Computed values

crystal, symmetry, system, method, remark, result
4H-silicon carbide, "P6_3mc, no. 186", "N_{i}–O_{i} complex, 4H polytype, charge 0, spin 1/2, about Cs symmetry, nucleus: N with 1 C at 1.35 Å and 2 Si at 1.72 to 1.83 Å, part of the defect and with the most spin", r2SCAN on HSE06 geometries, this charge is never the stable one; in a test radical the isotropic part was over 25% off the all-electron value, isotropic ¹⁴N hyperfine coupling a 20.1 MHz; axial ¹⁴N hyperfine coupling b (A∥ = a + 2b) 18.5 MHz
weberite-type Ag2Te2O7, -, "r2SCAN structure, axes a < c < b", r2SCAN + spin-orbit coupling + Boltzmann transport with a constant relaxation time, "the same calculation in r2SCAN missed its lab check on Hall coefficients for a constant mean free path; its Fermi surface is small, so slight doping could change this greatly; it has a gap, or nearly one, in some functional, so may be no metal; so anisotropic that a polycrystal's value can lie far from the mean", ordinary weak-field Hall coefficient at 295 K (negative if electron-like) (field along a) -475 ×10⁻¹⁰ m³/C; ordinary weak-field Hall coefficient at 295 K (negative if electron-like) (field along b) -446 ×10⁻¹⁰ m³/C; ordinary weak-field Hall coefficient at 295 K (negative if electron-like) (field along c) -390 ×10⁻¹⁰ m³/C; ordinary weak-field Hall coefficient at 295 K (negative if electron-like) (averaged over directions) -437 ×10⁻¹⁰ m³/C
pristine Co(0001), -, "ordered monolayer of the phosphonic acid C4H11O3P (R-PO(OH)2 → RPO3H* + ½ H2, R = butyl), 3.81 molecules per nm², 1 per cell", r2SCAN+rVV10 on rev-vdW-DF2 geometries, this kind of calculation missed its lab check; such changes were mostly too negative, change in work function on coating -1.59 eV
monoclinic hafnium oxide, "P2_1/c, no. 14", "point defect O_{i}, net spin 1 μB at charge -1 and 0 μB at charge -2", DD-r2SCAN + one-dimensional multiphonon theory with HSE06 coupling, "one charge is never the lowest (negative U); the host also self-traps holes; from an extrapolated curve; other routes probably dominate; near or past the s-wave limit, so it only shows fast capture; such values missed their lab check badly, and real capture can be far faster", direct multiphonon capture cross-section at 300 K (hole capture at charge -2) 1.3e-16 cm²
"AlN(10-10), with one NH2 on each top Al and one H on each top N", -, "band of the Mo-O stretch of O bonded to Mo (mixed with the twist of NH2 bonded to Al and Mo; bend of NH bonded to three Al; the lower in wavenumber of 2 such; one mode per cell) at the reacting site after the step N-H* + MoO2Cl2 → N-MoO2Cl* + HCl, 0.9 nm² cell", DFT (PBEsol), the product may have lower forms, harmonic wavenumber 875 cm-1
reaction Ta((CH3)3CNH)N* → Ta((CH3)3CN)N* + H* on N-terminated ε-TaN(10-11), -, -, rev-vdW-DF2, this method puts whole depositions too far uphill, reaction energy (each species adsorbed separately) -0.80 eV
amorphous In-Ga-Zn oxide (In:Ga:Zn = 1:1:2), -, "O atom (bonded to 2 In, 1 Ga and 1 Zn; 2.81 Å from the defect) at interstitial H (charge -1; as H on metal; nearest metals Ga at 1.6 Å, Zn at 1.9 Å, Zn at 2.3 Å, In at 3.0 Å and Zn at 3.2 Å)", r2SCAN meta-GGA, "not checked against measurements; a learned potential made the glass; usually not the lowest form at this charge; includes a lasting rearrangement of the glass; without the cell's charged background, about 0.2 eV higher per unit of positive charge; with the core hole its sign may differ", initial-state O 1s binding-energy shift (relative to its element's mean in the defect-free film) 0.21 eV; initial-state O 1s binding-energy shift (relative to the same atom without the defect) 0.14 eV
Sm-doped polar orthorhombic ZrO2 (Pca2₁) with Sm on 12.5% of cation sites and charge-compensating vacancies on 3.12% of O sites, -, "stress-free, one quasi-random Zr28Sm4O62 cell, single domain, axis 1 the long one and 3 along the polarization as counted from fluorite", r2SCAN+rVV10, not checked against measurements; a more distorted form of the stress-free polar phase is lower, "piezoelectric constant d33 -2.4 pm/V; piezoelectric constant d31 2.4 pm/V; piezoelectric constant d32 -3.0 pm/V; piezoelectric constant d15 0.7 pm/V; piezoelectric constant d24 12.8 pm/V; piezoelectric constant d33,f of a clamped film (along c) -2.71 pm/V"
ZrSi2 (zirconium disilicide), "Cmcm, no. 63", "Zr_Si–Si_i complex, lowest such form found", RPBE + dilute-defect thermodynamics with r2SCAN vibrations, not checked against measurements, log10 of the equilibrium concentration per lattice site at 400 °C (stoichiometric crystal) -40.1; log10 of the equilibrium concentration per lattice site at 400 °C (0.2 at.% excess Si) -45.1; log10 of the equilibrium concentration per lattice site at 400 °C (0.2 at.% excess Zr) -29.8
Magnéli phase tetravanadium heptoxide, -, -, optB88-vdW//rev-vdW-DF2, not checked against measurements; open d shells are described poorly without a U, harmonic free energy of formation at 200 °C (from solid V and O2 gas at 1 bar) -2.304 eV/atom; harmonic free energy of formation at 300 °C (from solid V and O2 gas at 1 bar) -2.244 eV/atom; harmonic free energy of formation at 400 °C (from solid V and O2 gas at 1 bar) -2.185 eV/atom
a-InGaZnO4 cooled at a rate of 270 × 10¹² K/s, -, "Zn atom (neighbours O at 1.90, 2.01 and 2.06 Å; nearest metal Ga at 2.78 Å; 1.9 Å from the defect) at an O vacancy (charge +1; the missing O was bonded to 1 In and 3 Zn; nearest metals In at 1.6 Å, Zn at 1.9 Å, Zn at 2.3 Å, Zn at 2.4 Å and Ga at 3.6 Å)", HSE06 on r2SCAN geometries, a learned potential made the glass; this form is never the stable one in HSE06, net s spin on the atom (in its PAW sphere) 0.032 electrons; net p spin on the atom (in its PAW sphere) 0.034 electrons; net d spin on the atom (in its PAW sphere) 0.006 electrons
otherwise clean (10-10) surface of β-Si3N4 at an adsorbed HF coverage of 3.0 nm⁻², -, 1.32 nm² cell, r2SCAN+rVV10, "a rebuilt layer, which a real surface needn't reach", mean Bader charge before the modification (surface Si bonded to 1 F of the added atoms) 3.11 e; mean Bader charge after the modification (surface Si bonded to 1 F of the added atoms) 3.27 e; mean length of the intact back bonds to N before the modification (surface Si bonded to 1 F of the added atoms) 1.666 Å; mean length of the intact back bonds to N after the modification (surface Si bonded to 1 F of the added atoms) 1.718 Å